Compound	Space group	Case	Method	Remark	Result
clean Ru(0001)	-	band of the Ru-O stretch of O bonded to Ru (one mode per cell) at the reacting site after the step RuO4 → RuO3* + O*, cell area 1.0 nm²	PBEsol	such values missed their lab check in r2SCAN+rVV10; the product may have lower forms	harmonic frequency 947 1/cm
tetragonal α-cristobalite SiO2(101) with a surface OCH3 coverage of 4.9 per nm²	-	recoil ejection of O from the surface, outward normal impulse on the oxygen atom, bound to the surface via 2 silicon neighbors and recessed 3.31 Å from the highest atom, 1.63 nm² simulation cell at 0 K	r²SCAN	-	pre-kick mean O-Si bond length to the surface 1.62 Å; pre-recoil Bader charge Q_B of the O that receives the kick -1.61 e; pre-recoil average Bader net charge of the silicon atoms bonded to it 3.24 e
P63mc 4H-SiC with 6.25% Mn occupancy of the Si sublattice (3.0×10²¹ cm⁻³)	-	neutral impurity under periodic boundary conditions, cubic-like (k) site surrounded by 4 C, site-symmetry group 3m, cell held at the undoped r2SCAN lattice, without spin-orbit coupling	r²SCAN	not checked against measurements; another form is close in energy, and other methods may prefer it	calculated mean energy of the 2nd-lowest majority-channel Mn d in-gap level relative to the valence band top 1.93 eV; calculated bottom of the second-lowest majority-spin Mn d level in the gap (above the valence band edge) 1.74 eV; calculated top of the second-lowest majority-spin Mn d level in the gap (above the valence band edge) 2.17 eV; occupancy of the next-to-lowest majority-spin Mn d level within the gap 0.0 %; share on Mn of the second-lowest majority-spin Mn d level in the gap 45 %
AuAl2	#225	vacancy-assisted La migration, occupying the Al lattice site, associated with a missing Al atom	optB86b-vdW on r²SCAN geometries	not checked against measurements; an upper bound; activation energies built on it missed their lab check	migration energy for three-dimensional diffusion 1.26 eV